DFT results

With DFT-HSE06, we obtain for Ag2CoV2Se6 in C2/m a calculated minimum vertical gap between the valence and conduction bands of 1.16 eV.
Calculations on SrCo(SeO4)2 in R-3 with DFT-HSE06 yield a calculated minimum vertical gap between the valence and conduction bands of 4.50 eV.
Calculations on NaCaBi in P-62m with DFT-HSE06 yield a calculated minimum vertical gap between the valence and conduction bands of 0.74 eV, a bandgap calculated with spin–orbit coupling (SOC) of 0.27 eV and a calculated lowest direct bandgap including spin-orbit interaction of 0.27 eV.
With DFT-HSE06, we obtain for monoclinic Tl$_{2}$TiS$_{3}$ in No. 11 a calculated minimum vertical gap between the valence and conduction bands of 1.00 eV, a bandgap calculated with spin–orbit coupling (SOC) of 0.94 eV and a calculated lowest direct bandgap including spin-orbit interaction of 0.98 eV.
With DFT-HSE06, we obtain for monoclinic Mg$_{2}$NiNb$_{2}$O$_{8}$ in No. 15 a calculated minimum vertical gap between the valence and conduction bands of 4.83 eV.
With DFT-HSE06, we obtain for monoclinic KNd(SO$_{4}$)$_{2}$ in No. 14 (remark: 4f levels left out) a calculated minimum vertical gap between the valence and conduction bands of 7.54 eV.
Calculations on Nb3SeI6Br in P3m1 with DFT-HSE06 yield a calculated minimum vertical gap between the valence and conduction bands of 1.19 eV, a bandgap calculated with spin–orbit coupling (SOC) of 1.11 eV and a calculated lowest direct bandgap including spin-orbit interaction of 1.11 eV.
With DFT-HSE06, we obtain for rhombohedral TlAc$_{2}$PaS$_{6}$ in No. 146 a calculated minimum vertical gap between the valence and conduction bands of 2.55 eV, a bandgap calculated with spin–orbit coupling (SOC) of 2.26 eV and a calculated lowest direct bandgap including spin-orbit interaction of 2.30 eV.
Calculations on tetragonal BaYCuCoO$_{5}$ in No. 129 with DFT-HSE06 yield a calculated minimum vertical gap between the valence and conduction bands of 2.77 eV.
With DFT-HSE06, we obtain for rhombohedral Na$_{3}$PSe$_{3}$S in No. 161 a calculated minimum vertical gap between the valence and conduction bands of 2.28 eV and a bandgap calculated with spin–orbit coupling (SOC) of 2.25 eV.
Calculations on orthorhombic Ba$_{2}$BiAlS$_{5}$ in No. 62 with r2SCAN+rVV10 yield a calculated minimum vertical gap between the valence and conduction bands of 2.84 eV and a bandgap calculated with spin–orbit coupling (SOC) of 2.42 eV.
Calculations on monoclinic CsKTl$_{2}$Cl$_{4}$ in No. 10 with DFT-HSE06 yield a calculated minimum vertical gap between the valence and conduction bands of 4.27 eV, a bandgap calculated with spin–orbit coupling (SOC) of 3.93 eV and a calculated lowest direct bandgap including spin-orbit interaction of 4.07 eV.
Calculations on KZn2(HPO4)(PO4) in P-1, triclinic with DFT-HSE06 yield a calculated minimum vertical gap between the valence and conduction bands of 6.09 eV and a bandgap calculated with spin–orbit coupling (SOC) of 6.02 eV.
With DFT-HSE06, we obtain for monoclinic LiEuSiO$_{4}$ in No. 14 a calculated minimum vertical gap between the valence and conduction bands of 3.64 eV.
Calculations on tetragonal K$_{2}$NaBiO$_{4}$ in No. 82 with DFT-HSE06 yield a calculated minimum vertical gap between the valence and conduction bands of 3.21 eV, a bandgap calculated with spin–orbit coupling (SOC) of 3.23 eV and a calculated lowest direct bandgap including spin-orbit interaction of 3.23 eV.
Calculations on K2VF6 in C2/m with DFT-HSE06 yield a calculated minimum vertical gap between the valence and conduction bands of 3.23 eV.